1. intermetallic ScCrPd<sub>6</sub> (space group No. 123), (001) surface plane, terminated by 2 Pd over ScPd: r2SCAN work function 4.8 eV